Simulation summary

At the the learned potential PET-MAD, at its own relaxed structure and not DFT's level, LiLuRhPt (F-43m) shows a volume, as a learned potential alone relaxes it of 16.06 Å³ per atom, a formation energy, as a learned potential alone relaxes it of -0.840 eV per atom and an energy above rivals, as a learned potential alone relaxes it of 5 meV per atom.